gas-phase ligand exchange Nb((CH3)3CN)(N(CH3)2)3 + BH3 → NbH((CH3)3CN)(N(CH3)2)2 + BH2N(CH3)2 by ωB97X-D3(BJ) -> molar reaction entropy ΔrS at T = 298 K and p = 1 bar 35.0 J/(mol K), zero-point energy correction to the reaction enthalpy 9.0 kJ/mol